| compound | symmetry | theory | result |
|---|---|---|---|
| platinum chromium hafnium oxide PtCrHfO6 | P42nm, no. 102 | DFT (r2SCAN) | NN Cr–O separation 1.91 Å; NN Pt–O separation 1.99 Å; NN Hf–O separation 2.05 Å |
| LiCd3PS6 | Cc, no. 9 | DFT (r2SCAN) | NN P–S separation 2.04 Å; NN Li–S separation 2.42 Å; NN Cd–S separation 2.48 Å |
| YRhCu intermetallic | P-6m2, no. 187 | DFT (r2SCAN) | NN Rh–Cu separation 2.44 Å; NN Y–Rh separation 3.03 Å |
| CsGaCl4 | Pnma | r2SCAN+rVV10 | NN Ga–Cl separation 2.17 Å; NN Cs–Cl separation 3.52 Å |
| barium cerium zinc sulfide Ba2CeZnS5 | Cmc21, no. 36 | r2SCAN+rVV10 | NN Zn–S separation 2.26 Å; NN Ce–S separation 2.63 Å; NN Ba–S separation 3.06 Å |
| TaGaAl | Cmcm | DFT (r2SCAN) | Al–Al nearest-neighbor distance 2.68 Å; NN Ta–Ga separation 2.69 Å |
| K2PaTe3O12 | R-3m, no. 166 | DFT (r2SCAN) | NN Te–O separation 1.94 Å; NN Pa–O separation 2.16 Å; NN K–O separation 3.05 Å |
| Rb2LiSbS4 | Fddd | r2SCAN+rVV10 | NN Sb–S separation 2.33 Å; NN Li–S separation 2.43 Å; NN Rb–S separation 3.51 Å |
| MgMn2Fe2(PO4)4 | Pm, no. 6 | r2SCAN+U | NN P–O separation 1.50 Å; NN Fe–O separation 1.92 Å; NN Mn–O separation 1.94 Å; NN Mg–O separation 1.95 Å |
| Ni2MnGa | Fm-3m | DFT (r2SCAN) | NN Ni–Ga separation 2.50 Å; NN Ni–Mn separation 2.50 Å |
| hafnium vanadium phosphide Hf3VP4 | P3m1, no. 156 | DFT (r2SCAN) | NN V–P separation 2.41 Å; NN Hf–P separation 2.56 Å |
| manganese gallium aluminum sulfide MnGa2AlS6 | C2/c, no. 15 | DFT (r2SCAN) | NN Ga–S separation 2.26 Å; NN Mn–S separation 2.36 Å; NN Al–S separation 2.38 Å |
| La2Pd4AuZn3 | P-4m2 | DFT (r2SCAN) | NN Pd–Zn separation 2.48 Å; NN Pd–Au separation 2.71 Å; NN La–Pd separation 3.15 Å |
| magnesium tantalum vanadium oxide MgTaV2O6 | P1, no. 1 | r2SCAN+U | NN Ta–O separation 1.93 Å; NN Mg–O separation 1.99 Å; NN V–O separation 2.01 Å |
| ordered W0.75Mo0.25Fe2 | P3m1, no. 156 | DFT (r2SCAN) | Fe–Fe nearest-neighbor distance 2.35 Å; NN W–Fe separation 2.77 Å; NN Mo–Fe separation 2.78 Å |
| C15H13ClNO2PSe | P-1 | r2SCAN+rVV10 | NN P–Se separation 2.08 Å |
| thallium lanthanum bromide TlLaBr | P-3m1, no. 164 | r2SCAN+rVV10 | Tl–Tl nearest-neighbor distance 2.91 Å; NN La–Br separation 3.14 Å |
| Sc6Zn2Al intermetallic | Immm, no. 71 | DFT (r2SCAN) | Zn–Zn nearest-neighbor distance 2.42 Å; NN Sc–Zn separation 2.68 Å; NN Sc–Al separation 2.91 Å |
| barium cerium protactinium antimonide Ba2CePaSb4 | P2/m, no. 10 | r2SCAN+rVV10 | NN Pa–Sb separation 3.06 Å; NN Ce–Sb separation 3.22 Å; NN Ba–Sb separation 3.45 Å |
| BaAuZn2Ga intermetallic | I4mm, no. 107 | DFT (r2SCAN) | NN Zn–Ga separation 2.59 Å; NN Au–Zn separation 2.68 Å; NN Ba–Zn separation 3.46 Å |
| BaCr2(SeO3)4 | P-1, no. 2 | r2SCAN+U | NN Se–O separation 1.69 Å; NN Cr–O separation 1.97 Å; NN Ba–O separation 2.69 Å |
| rubidium chromium fluoride RbCr2F12 | P1, no. 1 | r2SCAN+U+rVV10 | NN Cr–F separation 1.71 Å; NN Rb–F separation 2.87 Å |
| Ti3BBi | P63/mmc, no. 194 | DFT (r2SCAN) | NN Ti–B separation 2.17 Å; NN Ti–Bi separation 3.04 Å |
| Sr3MgIn3 intermetallic | C2/m, no. 12 | DFT (r2SCAN) | NN Mg–In separation 2.93 Å; In–In nearest-neighbor distance 2.94 Å; NN Sr–In separation 3.50 Å |
| cobalt manganese ruthenium oxide CoMnRuO6 | P42nm, no. 102 | r2SCAN+U | NN Co–O separation 1.88 Å; NN Mn–O separation 1.88 Å; NN Ru–O separation 1.90 Å |
| V3Pd6Pt2 intermetallic | P-1, no. 2 | DFT (r2SCAN) | NN V–Pt separation 2.64 Å; NN V–Pd separation 2.65 Å |
| Ti6C4P | Cmcm | DFT (r2SCAN) | NN Ti–C separation 2.05 Å; NN Ti–P separation 2.43 Å |
| C4H10Cl4NbS2 | P21 | r2SCAN+rVV10 | NN C–H separation 1.09 Å; NN C–S separation 1.80 Å; NN Nb–Cl separation 2.34 Å |
| C24H24N2O12 | P-1, no. 2 | r2SCAN+rVV10 | NN H–O separation 0.98 Å; NN C–H separation 1.08 Å; NN H–N separation 1.08 Å; NN C–O separation 1.26 Å; C–C nearest-neighbor distance 1.37 Å |
| CoNiPd6 intermetallic | P4/mmm, no. 123 | DFT (r2SCAN) | NN Co–Pd separation 2.71 Å; NN Ni–Pd separation 2.71 Å; Pd–Pd nearest-neighbor distance 2.71 Å |
| V4Al5 intermetallic | C2/m, no. 12 | DFT (r2SCAN) | V–V nearest-neighbor distance 2.56 Å; NN V–Al separation 2.62 Å |
| Cs2SiTe2Se | C2/m, no. 12 | r2SCAN+rVV10 | NN Si–Se separation 2.36 Å; NN Si–Te separation 2.45 Å; NN Cs–Te separation 3.72 Å |